DFT results

Within r2SCAN, MgBeS2 (103) in I-42d is found to have a γ_surf of 0.75 J m⁻².
Cu2Be13Te14 (170) in P2221 was studied in r2SCAN+rVV10, where its γ_surf equals 0.55 J m⁻².
Within r2SCAN, the (100) surface plane of CsAlO2 (cesium aluminate) in P2/m is found to have a γ_surf of 0.57 J m⁻².
The (112) surface of BeGeN2 in I-42d was studied in r2SCAN (remark: may be polar), where its γ_surf equals 3.16 J m⁻².
Within r2SCAN+rVV10, RePt2 (0001) in P-3m1 is found to have a γ_surf of 2.06 J m⁻².
Within PBEsol, Pd2Ag11Zn7 (001) in P4/mmm is found to have a γ_surf of 1.10 J m⁻².
Within r2SCAN+rVV10, SmHgW2O8 (01-1) in P-1 is found to have a γ_surf of 0.56 J m⁻².
Ca2BiTaO6 (100) in P21 was studied in r2SCAN, where its γ_surf equals 1.01 J m⁻².
Within r2SCAN, Pd5InAs (113) in P4/mmm is found to have a γ_surf of 1.40 J m⁻².
Within r2SCAN+rVV10, the (301) surface of HgZn4Te5 in P21 is found to have a γ_surf of 0.35 J m⁻².
Within r2SCAN+rVV10, Sc2Hg2O (331) in Fd-3m is found to have a γ_surf of 1.11 J m⁻².
The (100) surface of PdCu3Zn4 in I4/mmm was studied in r2SCAN, where its γ_surf equals 1.44 J m⁻².